DFT results

Lu3Re7B2 (space group R-3m) was studied in DFT-r2SCAN, where its density equals 16.24 g/cm³, its energy above competing phases equals 120 meV/atom, its cohesive energy equals 6.79 eV/atom and its states at Fermi level equals 0.53 per eV per atom.
OsCoSbO6 (space group P4_2nm, No. 102) was studied in DFT-r2SCAN, where its states at Fermi level equals 0.526 per eV per atom.
Hf2MgCN2 (space group P-3m1, No. 164) was studied in DFT-HSE06, where its calculated least direct gap equals 1.28 eV, its density equals 9.97 g/cm³ and its energy above competing phases equals 47 meV/atom.
Within DFT-r2SCAN, Tl2Pd6B (space group Fm-3m, No. 225) is found to have a density of 12.47 g/cm³, an energy above competing phases of -45 meV/atom, a cohesive energy of 4.20 eV/atom and a states at Fermi level of 0.41 per eV per atom.
H6P3O5Cl3 (space group P1, No. 1) was studied in r2SCAN+D3, where its energy of formation equals -1.1 eV per atom.
ReTiO4 (space group Cmmm, No. 65) was studied in DFT-r2SCAN, where its largest atomic moment equals 1.24 μB, its magnetisation equals 0.00 T, its size of the spin polarisation at Fermi level equals 0.0 % and its lead of parallel spins over the best other order equals -270 meV per magnetic atom.
Within DFT-r2SCAN, BeB2O4 (space group R-3, No. 148) is found to have an energy of formation of -2.7 eV per atom.
BeNi6Li3B2 (space group R-3m, No. 166) was studied in DFT-r2SCAN, where its energy of formation equals -0.2 eV per atom.